{"compound": "SnAuPdSb", "space_group": "P3m1", "method": "DFT-r2SCAN", "direction-averaged resistivity scaling figure of merit (ρ0λ) [10⁻¹⁶ Ω m²]": 12.01, "basal-plane ρλ [10⁻¹⁶ Ω m²]": 10.64, "c-axis resistivity–mean free path product [10⁻¹⁶ Ω m²]": 16.16, "VRH Poisson's ratio": 0.367, "longitudinal sound speed in the polycrystalline material [km/s]": 3.662, "isotropic aggregate VS [km/s]": 1.681}
{"compound": "YTlTe2", "space_group": "R-3m", "method": "PET-OMAD-S (machine-learned potential)", "average volume per atom [Å^3/atom]": 33}